First-principles data

## amorphous Si3N4 (4.3 NH2 and 4.3 NH per nm²) relative to amorphous SiO2 (4.1 OH per nm²), initial uptake of (cyclopentadienyl)tris(dimethylamido)hafnium with no inhibitor, P_prec = 10 Pa
transition-state theory on ωB97M-V//r2SCAN+rVV10 (no better than guessing on published processes) results
remark: r2SCAN+rVV10 missed its lab check on sticking probabilities; first steps on ideal surfaces, not a film's selectivity; one patch of a glass that a learned potential made; the slab has a lower form; this approach missed its lab check on selectivity; uptake on Si3N4 may be too low
log10(R_Si3N4/R_SiO2) for uptake at 150 °C: -1.9
log10(R_Si3N4/R_SiO2) for uptake at 250 °C: -3.1
log10(R_Si3N4/R_SiO2) for uptake at 350 °C: -3.9